DFT results

At the r²SCAN on r²SCAN+rVV10 geometries level, a C atom (in a molecule with no bond to the surface; bonded to H, 2 C and Ru; C-C 1.41 to 1.42 Å, C-Ru 2.25 Å; one of 6 alike) of intact adsorbed (benzene)(1,3-cyclohexadiene)ruthenium on amorphous Al2O3 surface at a coverage of 7.2 OH per nm² (coverage 0.90 per nm²) (remark: one small patch, and a learned potential made the glass; the surface is metastable, as it has a lower form) shows a C Bader charge (ground state) of -0.12 e, a net Bader charge of the core-ionized carbon atom, core-hole charge included of -1.26 e, an extra electrons in the adsorbate's Bader volumes with the core hole relative to the ground state (overestimate of charge transfer) of 0.06 and a full span of initial-state C 1s XPS shifts within the set of like atoms (highest − lowest) of 0.19 eV.
According to r²SCAN on r²SCAN+rVV10 geometries, a C atom (bonded to 3 H and N; one of 2 alike) of intact adsorbed SiMe3(NMe2) on unfunctionalized (0001) face of hexagonal La2O3 (coverage 0.83 per nm²) (remark: a little less sure, as it converged slowly) has a net Bader charge of the core-ionized carbon atom, core-hole charge included of -0.79 e and an extra electrons in the adsorbate's Bader volumes with the core hole relative to the ground state (overestimate of charge transfer) of 0.10.